Calculated properties

When NaTlZn2F6 (Pmm2, No. 25) is calculated with DFT (PBE), the ΔEf is -2.4 eV/atom. When CdGePAs (R3m, No. 160) is calculated with DFT (LDA) (remark: doubtful: it includes the strain energy of another functional's geometry), the ΔEf is 0.1 eV/atom. When TaNbN2 (P-6m2) is calculated with DFT (PBEsol), the ΔEf is -1.3 eV/atom. When AlScO3 (P3m1, No. 156) is calculated with DFT (LDA) (remark: doubtful: it includes the strain energy of another functional's geometry), the ΔEf is -3.5 eV/atom. We ran DFT (PBEsol) on AlNbO4 (aluminium niobate) (P-4m2, No. 115) and found that its ΔEf is -2.8 eV/atom. We ran PET-OMat-S (machine-learned potential) on LaYRh6Ga4 (P6/mmm, No. 191) and found that its ΔEf is -0.8 eV/atom. When ilmenite-type manganese(II) titanate is calculated with DFT (PBEsol), the ΔEf is -2.5 eV/atom. In the lab, it shows a formation enthalpy of -1358.6 kJ/mol (pyrophanite, 298.15 K). When Ir2ZnGa2 (I4/mmm, No. 139) is calculated with AM05 (remark: doubtful: it includes the strain energy of another functional's geometry), the ΔEf is -0.1 eV/atom. We ran DFT (PBEsol) on ZnHfO3 (R3c) and found that its ΔEf is -2.7 eV/atom. When Mo3WS8 (Imm2) is calculated with PBE+D3(BJ), the ΔEf is -1.0 eV/atom. We ran DFT (PBE) on rhombohedral K2Sn2O3 and found that its ΔEf is -1.4 eV/atom. We ran DFT (PBEsol) on LaTaO4 (lanthanum orthotantalate) (I-4m2, No. 119) and found that its ΔEf is -3.2 eV/atom. When IrPdSi2 (Pmc21) is calculated with MACE-MPA-0 (machine-learned potential), the ΔEf is -0.6 eV/atom. When BaSrZrPbO6 (Pmm2, No. 25) is calculated with DFT (r2SCAN), the ΔEf is -2.7 eV/atom. We ran DFT (r2SCAN) on ScAlNb2O8 (Cm, No. 8) and found that its ΔEf is -3.2 eV/atom. When ordered Mg0.125Zn0.875Se (Pm, No. 6) is calculated with DFT (PBEsol), the ΔEf is -0.7 eV/atom. We ran revTPSS on MgPbPAs (R3m, No. 160) (remark: doubtful: it includes the strain energy of another functional's geometry) and found that its ΔEf is 0.0 eV/atom. We ran DFT (PBEsol) on Ti4PdNi3Si4 (Pm, No. 6) and found that its ΔEf is -0.9 eV/atom. We ran rVV10 on PbZnSe2 (P3m1, No. 156) and found that its ΔEf is -0.5 eV/atom. We ran revTPSS on Sr2TiPbO6 (Fm-3m, No. 225) (remark: doubtful: it includes the strain energy of another functional's geometry) and found that its ΔEf is -2.4 eV/atom. We ran DFT (PBEsol) on ScBi2AlO6 (R3, No. 146) and found that its ΔEf is -2.2 eV/atom. We ran PET-OMat-S (machine-learned potential) on HfGeN2 (C2/m, No. 12) and found that its ΔEf is -0.6 eV/atom. We ran DFT (PBE) on B-type lutetium(III) oxide and found that its ΔEf is -3.5 eV/atom. In the lab, Lu2O3 (Ia-3) shows a formation enthalpy of -1880 kJ/mol. We ran DFT (r2SCAN) on Ti2Pb3C3Sn2 (R3m, No. 160) (remark: doubtful: it includes the strain energy of another functional's geometry) and found that its ΔEf is 0.9 eV/atom.